Computed values

Calculations on Li2InSn (space group Fm-3m) (at 2 GPa) with DFT (PBEsol) yield a lattice constant a of 6.626 Å, a density of 5.648 g/cm³ and a mean distance to the nearest neighbour of 2.869 Å.
With DFT (PBE), we obtain for RbGa3 (space group I-4m2) a lattice constant a of 6.432 Å, a lattice constant c of 15.24 Å, a density of 4.657 g/cm³, a mean distance to the nearest neighbour of 2.851 Å, a shortest distance from Ga to its first shell of neighbours of 2.501 Å and a longest distance from Ga to its first shell of neighbours of 2.854 Å. As measured, it has a = 6.315, c = 15 Å (Ga3Rb type).